formula & symmetry & case & theory & result \\
\hline
hexagonal Hf$_2$N$_3$Sc & P6$_3$/mmc & - & DFT (r2SCAN) & D$_{calc}$ 10.53 g/cm3; cohesive energy per atom 7.11 eV per atom; D(E$_F$) 0.231 per eV per atom \\
trigonal Bi$_2$CaO$_6$ & P-31m & - & HSEsol & atomic volume 14.3 Å3/atom \\
Ca5MgMn11BeP12 & P1 & - & DFT (r2SCAN) & magnetic moment per atom 0.00 μB/atom \\
Sc3Mo4N8 & P63/mmc & (0001) surface & DFT (r2SCAN) & surface energy 2.06 J/m² \\
monoclinic Bi$_3$CsTi$_3$ & C2/m & - & r2SCAN+rVV10 & calculated bandgap 0.00 eV \\
V3Te2Br4 & P-3m1 & (0001) surface & r2SCAN+rVV10 & work function Φ 4.93 eV \\
orthorhombic Ge$_2$PdZr$_5$ & Cmcm & (312) face & DFT (r2SCAN) & work function Φ 3.75 eV \\
triclinic S$_{16}$Se$_{13}$Ti$_2$W$_8$ & P-1 & - & r2SCAN+rVV10 & D$_{calc}$ 6.05 g/cm3; formation energy with respect to competing phases 45 meV per atom; cohesive energy per atom 4.86 eV per atom \\